Computed values

Q: What does r2SCAN+D4 give for Si(NH₂)₂F₂ in C2/m?
A: The magnetic moment is 0.00 μ_B/atom.

Task: estimate the HSE result for Ga₄AsP₃ in P4̄3m.
Answer: magnetic moment 0.00 μ_B/atom

Task: estimate the r2SCAN+U result for CaLaFeSnO₆ in Pc.
Answer: magnetic moment 0.00 μ_B/atom

Task: estimate the r2SCAN+rVV10 result for Sc₂GeTe₄ in I4̄2d.
Answer: magnetic moment 0.00 μ_B/atom

Q: What does r2SCAN+rVV10 give for Y₆SbP₄ in Cmcm (remark: the magnetic order is undecided)?
A: The magnetic moment is 0.06 μ_B/atom.

Task: estimate the r2SCAN+U result for Cu₂Mg(PO₄)₂ in P2₁/c.
Answer: magnetic moment 0.00 μ_B/atom

Q: What does r2SCAN+rVV10 give for BaCdF₄ in Cmc2₁?
A: The magnetic moment is 0.00 μ_B/atom.

Q: What does r2SCAN+rVV10 give for In₄SnTe₇ in Pc?
A: The magnetic moment is 0.00 μ_B/atom.

Task: estimate the r²SCAN result for Y₂Zr₂N₃ in C2/m.
Answer: magnetic moment 0.00 μ_B/atom

Q: What does r2SCAN+rVV10 give for HgBeTe₂ in I4̄2d?
A: The magnetic moment is 0.00 μ_B/atom.

Task: estimate the r2SCAN+rVV10 result for Ruddlesden–Popper Sr₃Ti₂O₇ in I4/mmm.
Answer: magnetic moment 0.00 μ_B/atom

Q: What does r2SCAN+rVV10 give for Pr₄InTe₃ in Pm3̄m (remark: 4f moments left out)?
A: The magnetic moment is 0.00 μ_B/atom.

Q: What does r²SCAN give for Pt₅Ge₂ in C2/c?
A: The magnetic moment is 0.00 μ_B/atom.

Q: What does r²SCAN give for MgNi₂O₃(O₂) in Cmcm (remark: the magnetic order is undecided)?
A: The magnetic moment is 0.42 μ_B/atom.

Task: estimate the r2SCAN+U result for K₂NaMoF₆ in Fm3̄m (remark: the magnetic order is undecided).
Answer: magnetic moment 0.30 μ_B/atom

Task: estimate the r2SCAN+rVV10 result for La3B2N4 in Immm.
Answer: magnetic moment 0.00 μ_B/atom